{"formula": "M-phase (P21/c) HfO2 (100) film with 6 layers of metal ions and vacuum on both sides", "case": "after adsorption of 1 NH3 per 27 Å² on each of the two surfaces", "xc": "one-shot HSE06 on r2SCAN+rVV10 orbitals and geometries", "remark": "not checked against measurements; sensitive to the arrangement of H", "shift in bulk-based ionization potential from the bare-slab value (averaged over both surfaces) [eV]": -2.08}
{"formula": "M-phase (P21/c) ZrO2 (110) film with 8 layers of metal ions and vacuum on both sides", "case": "with 1 NH in place of 1 O per face in a 39 Å² surface unit cell", "xc": "one-shot HSE06 on r2SCAN+rVV10 orbitals and geometries", "remark": "not checked against measurements; sensitive to the arrangement of H", "shift in bulk-based ionization potential from the bare-slab value (averaged over both surfaces) [eV]": -0.26}